Simulation summary

- ordered Sn0.125Si0.375Ge0.5 (P-43m), point defect V_Ge^{×}, 32-atom host supercell, chemical potentials taken from the elemental phases: PBEsol formation energy 2.05 eV
- GeBiSbS4 (R3m), point defect Bi_Ge^{×}, 28-atom host supercell, chemical potentials taken from the elemental phases: PET-OMAD-S (machine-learned potential) (remark: doubtful: it includes the strain energy of another functional's geometry) formation energy -0.35 eV
- WGeSi (I4mm), point defect V_W^{×}, 27-atom host supercell, chemical potentials taken from the elemental phases: PET-OMat-S (machine-learned potential) formation energy 2.40 eV
- chalcopyrite MgSiN2, point defect V_Mg^{×}, 32-atom host supercell, chemical potentials taken from the elemental phases: PET-OMat-S (machine-learned potential) formation energy 5.54 eV
- ZnO (Immm), point defect V_Zn^{×}, -1% biaxial (110) strain, 32-atom supercell, O-rich conditions: LDA (remark: doubtful: it includes the strain energy of another functional's geometry) formation energy 0.95 eV
- ordered Zn0.75Cd0.25Cl2 (R-3m), point defect Cd_Zn^{×}, 24-atom host supercell, chemical potentials taken from the elemental phases: r²SCAN+D3(BJ) formation energy 0.04 eV
- rhombohedral BaTiO3 (R3m), neutral Ti vacancy, 35-atom cell, from the pure elements: PBE (remark: doubtful: it includes the strain energy of another functional's geometry) formation energy 13.87 eV
- Ni3Pd2 (I4/mmm), point defect V_Ni^{×} (next to 4 Ni and 8 Pd), supercell size: 25 atoms, chemical potential limit: Pd-rich: PET-OMat-S (machine-learned potential) formation energy 1.08 eV